Y2V2O7 (space group Fd-3m), Ni substituting for V, 1 in 8 | r2SCAN | density of states N(E) averaged over approximately EF ± 0.4 eV 0.192 states/eV per atom | spin polarization ratio near the Fermi energy 99.70 % | net spin magnetic moment per cell 7 μB | largest local magnetic moment (spin contribution) 1.492 μB